DFT results

clean (111) surface of copper, reaction [C3H7O]* + HfCl4 → Cl* + [C3H7O]HfCl3 at a full inhibitor layer of isopropanol (bound by iPrOH → C3H7O* + ½ H2; 3.4 per nm²), 1.48 nm² supercell, gas pressure 10 Pa; transition-state theory on rev-vdW-DF2//r2SCAN+rVV10 (remark: not checked against measurements; an upper limit; with estimated vibrations); base-10 logarithm of the per-site net rate in s⁻¹ at 150 °C, assuming no competing reactions 4.2; base-10 logarithm of the per-site net rate in s⁻¹ at 250 °C, assuming no competing reactions 4.1; base-10 logarithm of the per-site net rate in s⁻¹ at 350 °C, assuming no competing reactions 4.1
bare TiN(100), reaction [I]* + Ru(EtCp)2 → EtCp* + [I]Ru(EtCp) (Ru(EtCp)2 = bis(ethylcyclopentadienyl)ruthenium) at a full inhibitor layer of iodoethane (bound by EtI → C2H5* + I*; 1.7 per nm²), 1.78 nm² cell, gas at 10 Pa; transition-state theory on rev-vdW-DF2//r2SCAN+rVV10 (remark: not checked against measurements; no saddle was found; the products lie above the transition state; with estimated vibrations); base-10 logarithm of the per-site net rate in s⁻¹ at 150 °C, assuming no competing reactions -24.6; base-10 logarithm of the per-site net rate in s⁻¹ at 250 °C, assuming no competing reactions -16.8; base-10 logarithm of the per-site net rate in s⁻¹ at 350 °C, assuming no competing reactions -13.1
bare W(110), reaction MoCl5 → MoCl4* + Cl* at a full inhibitor layer of 1,2-ethanedithiol (bound by ethanedithiol → C2H5S2* + ½ H2; 3.4 per nm²), less one molecule per cell,, 1.48 nm² cell, gas at 10 Pa; transition-state theory on optB88-vdW//r2SCAN+rVV10 (remark: not checked against measurements; an unconfirmed saddle; other bonds change too; the inhibitors move aside, over an unknown barrier; the product can fall back, so it assumes a further step that takes 1 s; with estimated vibrations); base-10 logarithm of the per-site net rate in s⁻¹ at 250 °C, assuming no competing reactions 3.8; base-10 logarithm of the per-site net rate in s⁻¹ at 400 °C, assuming no competing reactions 3.2; base-10 logarithm of the per-site net rate in s⁻¹ at 550 °C, assuming no competing reactions 2.9
clean (0001) surface of ruthenium, reaction [C6H6N]* + CoCp2 → C5H5* + [C6H6N]Co(C5H5)* (CoCp2 = bis(cyclopentadienyl)cobalt) at a full inhibitor layer of aniline (bound by aniline → C6H6N* + ½ H2; 1.9 per nm²), 1.57 nm² supercell, gas pressure 10 Pa; transition-state theory on r2SCAN+rVV10 (remark: not checked against measurements; the product can fall back, so it assumes a further step that takes 1 s; with estimated vibrations); base-10 logarithm of the per-site net rate in s⁻¹ at 150 °C, assuming no competing reactions -2.3; base-10 logarithm of the per-site net rate in s⁻¹ at 250 °C, assuming no competing reactions -4.7; base-10 logarithm of the per-site net rate in s⁻¹ at 350 °C, assuming no competing reactions -6.3
a-SiO$_2$ slab with 4.1 surface OH per nm², reaction O-[C10H23Si]* + Hf(NMe2)4 → O-Hf(NMe2)3* + [C10H23Si]NMe2 (Hf(NMe2)4 = tetrakis(dimethylamido)hafnium) at a full inhibitor layer of (dimethylamino)dimethyl(octyl)silane (bound by SiMe2(nOct)(NMe2) + H* → SiC10H23* + C2H7N; 2.8 per nm²), 1.45 nm² supercell, gas pressure 10 Pa; transition-state theory on rev-vdW-DF2//r2SCAN+rVV10 (remark: not checked against measurements; one patch of a glass that a learned potential made; the slab has a lower form; with estimated vibrations); base-10 logarithm of the per-site net rate in s⁻¹ at 150 °C, assuming no competing reactions -32.7; base-10 logarithm of the per-site net rate in s⁻¹ at 250 °C, assuming no competing reactions -27.5; base-10 logarithm of the per-site net rate in s⁻¹ at 350 °C, assuming no competing reactions -23.9
bare (001) face of TiSi$_2$ in the C54 structure (Strukturbericht notation), reaction [C5H7O2]* + Hf(NMe2)4 → NMe2* + [C5H7O2]Hf(NMe2)3* (Hf(NMe2)4 = tetrakis(dimethylamido)hafnium) at a full inhibitor layer of acetylacetone (enol) (bound by Hacac → C5H7O2* + H*; 2.6 per nm²), 1.57 nm² supercell, gas pressure 10 Pa; transition-state theory on optB88-vdW//r2SCAN+rVV10 (remark: not checked against measurements; from a constrained structure, not a true saddle; other bonds change too; the product can fall back, so it assumes a further step that takes 1 s; the slab has a lower form; with estimated vibrations); base-10 logarithm of the per-site net rate in s⁻¹ at 150 °C, assuming no competing reactions -20.6
OH-terminated a-MoO$_3$ (4.1 OH/nm²) as a model for molybdenum native oxide, reaction [C5H4N]H* + MoO2Cl2 → [C5H4N]MoO2Cl* + HCl at a full inhibitor layer of pyridine (bound by pyridine → C5H4N* + H*; 2.0 per nm²), 1.46 nm² supercell, gas pressure 10 Pa; transition-state theory on r2SCAN+rVV10 (remark: not checked against measurements; a structure isn't fully relaxed; from a constrained structure, not a true saddle; its electronic state is in doubt; one patch of a glass that a learned potential made; with estimated vibrations); base-10 logarithm of the per-site net rate in s⁻¹ at 250 °C, assuming no competing reactions 0.1; base-10 logarithm of the per-site net rate in s⁻¹ at 400 °C, assuming no competing reactions 2.1; base-10 logarithm of the per-site net rate in s⁻¹ at 550 °C, assuming no competing reactions 1.7
hydroxylated monoclinic HfO$_2$($\bar{1}$11) surface with 2.3 terminal and 2.3 bridging OH groups per nm², reaction [C4H9S]* + HfCl4 → Cl* + [C4H9S]HfCl3 at a full inhibitor layer of butanethiol (bound by BuSH + OH* → C4H9S* + H2O; 3.8 per nm²), less one molecule per cell,, 1.31 nm² supercell, gas pressure 10 Pa; transition-state theory on r2SCAN+rVV10 (remark: not checked against measurements; no saddle was found; the adsorbed product is only the whole precursor, with a bridging ligand; the products lie above the transition state; with estimated vibrations); base-10 logarithm of the per-site net rate in s⁻¹ at 150 °C, assuming no competing reactions -9.4; base-10 logarithm of the per-site net rate in s⁻¹ at 250 °C, assuming no competing reactions -3.6; base-10 logarithm of the per-site net rate in s⁻¹ at 350 °C, assuming no competing reactions 0.3
clean (110) surface of molybdenum, reaction [C5H4N]* + MoF6 → F* + [C5H4N]MoF5* at a full inhibitor layer of pyridine (bound by pyridine → C5H4N* + ½ H2; 4.6 per nm²), 1.54 nm² supercell, gas pressure 10 Pa; transition-state theory on optB88-vdW//r2SCAN+rVV10 (remark: not checked against measurements; each molecule is taken to wait as the bound ion; from a constrained structure, not a true saddle; the adsorbed precursor is ionized, so this holds only at about one per cell; the product can fall back, so it assumes a further step that takes 1 s; with estimated vibrations); base-10 logarithm of the per-site net rate in s⁻¹ at 250 °C, assuming no competing reactions -11.8; base-10 logarithm of the per-site net rate in s⁻¹ at 400 °C, assuming no competing reactions -9.4; base-10 logarithm of the per-site net rate in s⁻¹ at 550 °C, assuming no competing reactions -7.8
unpassivated, adsorbate-free p(2x2) Si$_{0.5}$Ge$_{0.5}$(100) with buckled surface dimers, reaction Si3H8 → SiH(SiH3)2* + H*, 1.22 nm² supercell, gas pressure 10 Pa; transition-state theory on optB88-vdW//r2SCAN+rVV10 (remark: r2SCAN+rVV10 missed its lab check on sticking probabilities; a lower path may exist; one random arrangement of the alloy); base-10 logarithm of the per-site net rate in s⁻¹ at 150 °C, assuming no competing reactions 3.3; base-10 logarithm of the per-site net rate in s⁻¹ at 250 °C, assuming no competing reactions 2.5; base-10 logarithm of the per-site net rate in s⁻¹ at 350 °C, assuming no competing reactions 1.9; base-10 logarithm of the per-site net rate in s⁻¹ at 450 °C, assuming no competing reactions 0.9
disordered RuO$_2$ adlayer on Ru(0001) with surface OH coverage of 3.8 per nm² (model of native RuOx on Ru), reaction Ru(tmm)(CO)3 → Ru(tmm)(CO)2* + CO (Ru(tmm)(CO)3 = tricarbonyl(trimethylenemethane)ruthenium) at a full inhibitor layer of 3-hexyne (bound by hexyne → C6H10*; 0.6 per nm²), 1.57 nm² supercell, gas pressure 10 Pa; transition-state theory on r2SCAN+rVV10 (remark: not checked against measurements; a spectator ligand has slipped on or left its metal; from a constrained structure, not a true saddle; one patch of a glass that a learned potential made; the true top may be higher; with estimated vibrations); base-10 logarithm of the per-site net rate in s⁻¹ at 150 °C, assuming no competing reactions -2.1; base-10 logarithm of the per-site net rate in s⁻¹ at 250 °C, assuming no competing reactions -1.9; base-10 logarithm of the per-site net rate in s⁻¹ at 350 °C, assuming no competing reactions -1.7
a-Ta$_2$O$_5$/O-Ru(EtCp)* with 4.7 OH nm⁻², formed via O-H* + Ru(EtCp)(dmpd) → O-Ru(EtCp)* + Hdmpd, reaction Ru(EtCp)* + H2 → RuH* + EtCpH, 1.27 nm² supercell, gas pressure 10 Pa; transition-state theory on HSE06-D3(BJ)//r2SCAN+rVV10 (remark: not checked against measurements; a bond of the adsorbed molecule is much longer than in the gas; a structure isn't fully relaxed; from a constrained structure, not a true saddle; one patch of a glass that a learned potential made; the precursor's own reaction is doubtful; the slab has a lower form; with estimated vibrations); base-10 logarithm of the per-site net rate in s⁻¹ at 150 °C, assuming no competing reactions -39.0; base-10 logarithm of the per-site net rate in s⁻¹ at 250 °C, assuming no competing reactions -30.1; base-10 logarithm of the per-site net rate in s⁻¹ at 350 °C, assuming no competing reactions -24.1; base-10 logarithm of the per-site net rate in s⁻¹ at 450 °C, assuming no competing reactions -19.7